RbZnAs [P4/nmm]; PET-MAD-S 1.6 (machine-learned potential); C44 13.83 GPa; isotropic Poisson ratio (VRH) 0.200; polycrystalline longitudinal sound velocity 2.994 km s⁻¹; transverse wave speed c_T in a polycrystalline solid 1.834 km s⁻¹; Debye temperature from elastic constants 202.3 K
PbSnSe2 [P4/mmm]; BEEF-vdW; lowest zone-centre optic mode frequency (negative when imaginary) -64.92 cm-1